According to r2SCAN, an O atom (bonded to 1 In, 1 Ga and 2 Zn; 3.98 Å from the defect) at interstitial H (charge -1; as H on metal; nearest metals Zn at 1.6 Å, In at 2.1 Å, Ga at 2.3 Å, Ga at 2.9 Å and Ga at 3.0 Å) in a-InGaZnO4 model prepared by cooling at 270 K/ps (remark: not checked against measurements; a learned potential made the glass; usually not the lowest form at this charge; without the cell's charged background, about 0.2 eV higher per unit of positive charge; with the core hole its sign may differ) has an initial-state ΔBE(O 1s) vs. the O mean in the defect-free film of 0.34 eV and a ΔEB(O 1s, initial state) with respect to the same site in the defect-free cell of -0.15 eV.